tetragonal WMoO6 [No. 123], at p = 5 GPa by PET-OMat-S (machine-learned potential) => volume 13.8 Å³/atom
trigonal Mg2Cd4Se3Te3 [No. 156] by PBEsol => hole eff. mass (directional harmonic avg.) 0.235 m_0
gamma-Ge3N4, biaxially strained by +2% in the (111) plane by HSE06@PBE => theoretical minimum direct energy gap 2.994 eV
monoclinic CaTi2S4 [No. 10] by LDA => density of states within about 0.2 eV of the Fermi energy 0.629 states/eV per atom